First-principles data

At the r2SCAN+D3(BJ)+SOC level, Li2InBiTe4 in P2/m, No. 10 shows a formation energy of -0.61 eV per atom. According to r2SCAN+D3(BJ)-ATM, Zn3S2Se in P63mc has a formation energy of -0.95 eV per atom.